formula & symmetry & functional & volume [Å^3/atom] \\
\hline
tetraindium triselenide & P$\bar{3}$m1, No. 164 & r²SCAN+D4 & 31.3 \\